First-principles data

Formula, Symmetry, Case, Theory, Remark, no-phonon line energy for hole trapping by the defect in charge state +1 [eV], Lattice relaxation energy for hole capture by the +1 charge state [eV], Mean phonon energy ħω for hole capture at q = +1 [meV], Lower limit of the Huang-Rhys parameter for hole capture at q = +1, Classical NMP hole-capture barrier (initial charge state +1) [eV], Emission peak energy for radiative hole capture in charge state +1 [eV]
spinel Y2MgS4, Fd-3m, S vacancy, r2SCAN with HSE06 band edges, further charges may be stable, 2.20, 0.88, 26, 34.1, 0.50, 1.32